Simulation summary

crystal	symmetry	case	theory	remark	shortest Bi–Se bond length, q = +2 [Å]	Bi off-site displacement, q = +2 [Å]
ordered Mg$_{0.5}$Zn$_{0.5}$Se	P$\bar{4}$m2	Bi atom occupying a Zn lattice site, an ordered alloy	DD-RSH-CAM	this charge state isn't settled	2.71	0.02